Pt2TiO6 (space group Pbcn)
functional: Boltzmann equation in r2SCAN+U
off-diagonal share of the phonon thermal conductivity at room temperature in an r2SCAN+U BTE calculation: 1.86 %
κ_lat anisotropy ratio (max/min) at room temperature from BTE calculations using r2SCAN with a Hubbard U correction: 1.59
lattice thermal conductivity along the least conductive direction at room temperature (BTE, r2SCAN+U): 20.14 W/m·K
mean relative phonon linewidth at room temperature (BTE, r2SCAN+U): 0.66 %
average lattice thermal conductivity at room temperature (r2SCAN+U): 26.7 W/m·K